Calculations on the model's 2 O atoms bonded to two Zn and one In in the amorphous InGaZn4O7 in a stack of amorphous Al2O3 on amorphous InGaZn4O7 with PBEsol on HSE06 geometries (remark: atoms' shifts narrowly missed their lab check; one small model of the interface) yield an average O 1s binding-energy shift in the initial-state approximation, referenced to the mean of the oxygen atoms inside the amorphous InGaZn4O7 of -0.30 eV, a lowest value of the initial-state O 1s core-level shift (CLS) with the mean line inside the a-InGaZn4O7 layer taken as zero of -0.33 eV and a maximum initial-state O 1s core-level shift relative to the mean line inside the amorphous InGaZn4O7 of -0.28 eV.
Calculations on a Si atom (bonded to 4 F, and to N of the surface) of intact adsorbed SiF4 on amorphous Si3N4 with 4.3 NH2 and 4.3 NH per nm² (coverage 0.86 per nm²) with r2SCAN ΔSCF on r2SCAN+rVV10 geometries (remark: not checked against measurements; one small patch, and a learned potential made the glass; the surface is metastable, as it has a lower form; at best metastable, as a reacted form is lower) yield a Si 2p3/2 binding energy shift relative to Si bonded to 4 F in gas-phase SiF4 of -3.66 eV, an initial-state contribution to the Si 2p3/2 core-level shift relative to Si bonded to 4 F in gas-phase SiF4 of -1.81 eV and a final-state relaxation contribution to the Si 2p3/2 chemical shift from silicon bonded to 4 fluorine atoms in the free SiF4 molecule of -1.85 eV.